Simulation summary

Q: What does PBEsol on HSE06 geometries give for a manganese substitutional on gallium paired with an oxygen substitutional on nitrogen in wurtzite gallium nitride (charge 0, spin 5/2, about Cs symmetry, nucleus: Ga with 4 N at 1.90 to 1.96 Å, 3.2 Å from the atom with the most spin)?
A: The ⁶⁹Ga nuclear quadrupole coupling eQV_zz/h is -10.3 MHz and the integrated spin magnetization in the atom's Voronoi volume is 0.013 electrons.